DFT results

the gas-phase reaction Mo(thd)3 + NH3 → Mo(NH2)(thd)2 + Hthd, thd: 2,2,6,6-tetramethyl-3,5-heptanedionato by transition-state theory on ωB97M-V (remark: not checked against measurements; a lower saddle may have been missed; the barrier from the reactants' complex may be much higher) -> log10 of the rate per molecule in s⁻¹ under 100 Pa of the co-reactant (200 °C) -20.9, log10 of the rate per molecule in s⁻¹ under 100 Pa of the co-reactant (300 °C) -17.2, log10 of the rate per molecule in s⁻¹ under 100 Pa of the co-reactant (400 °C) -14.5